DFT-r2SCAN run on LiTb2Pd5(110) surface [I4/mmm] finished: surface energy per unit area = 1.40 J/m²
r2SCAN+rVV10 run on Mg3Hg2Se5 [C2], (22-3) surface finished: surface energy per unit area = 0.50 J/m²
r2SCAN+rVV10 run on pyrite-type CdS2(100) surface [Pa-3] finished: surface energy per unit area = 0.49 J/m²
r2SCAN+rVV10 run on CaAuBi [F-43m], (210) surface finished: surface energy per unit area = 0.89 J/m²
DFT-r2SCAN run on Ca3Sn2O7(010) surface [Cmc21] finished: surface energy per unit area = 1.27 J/m²
DFT-r2SCAN run on double perovskite Ca2ScSbO6(111) surface finished: surface energy per unit area = 1.48 J/m²
DFT-r2SCAN run on K8Ag8YBi7Cl40(102) surface [P-1] finished: surface energy per unit area = 0.12 J/m²
DFT (LDA) run on SrPd5(21-31) surface [P6/mmm] finished: surface energy per unit area = 1.70 J/m²